Calculated properties

formula & symmetry & system & method & near-Fermi-level density of states (DOS, window half-width ≈ 0.4 eV) [states/eV per atom] \\
\hline
AlHf$_{2}$N & R$\bar{3}$m & - & HISS & 0.278 \\
Y4GeBiSe2 & P2/m & neutral Se interstitial, 32-atom cell & mBEEF & 0.265 \\
L11 PtCu & R-3m & Ge substituting for Pt, 1 in 16 & r2SCAN+SOC & 0.475 \\
Ba$_{3}$O$_{9}$Ru$_{2}$Zr & P6$_{3}$/mmc & - & DFT (LDA) & 0.484 \\
CuPd$_{2}$Sn & Fm$\bar{3}$m & - & DFT-PBEsol & 0.411 \\
CuO & P4$_{2}$/mmc & lead-for-copper substitution ($\mathrm{Pb_{Cu}}$), site fraction 1/16 & LDA+U+SOC & 0.487 \\
Al$_{4}$Ni$_{2}$TiZn & C2/m & tungsten-for-titanium substitution ($\mathrm{W_{Ti}}$), site fraction 1/4 & HISS & 0.224 \\
Ru2GeSi & Fm-3m & neutral Ge-on-Ru antisite, 32-atom cell & OFR2 & 0.307 \\
Ag$_{4}$Ba$_{2}$Ge$_{3}$Sn & P$\bar{4}$m2 & neutral germanium interstitial ($\mathrm{Ge_{i}}$), 30-atom simulation cell & HSE12 & 0.317 \\
WMoRu3Co3 & P-6m2 & Rh substituting for Ru, 1 in 9 & SG4 & 0.913 \\
Cd4SSe3 & C2/m & neutral H interstitial, 32-atom cell & HISS & 0.066 \\
CaInPd & P31m & lithium-for-palladium substitution ($\mathrm{Li_{Pd}}$) (next to 3 Ca and 6 In), site fraction 1/9 & DFT-r2SCAN & 0.464 \\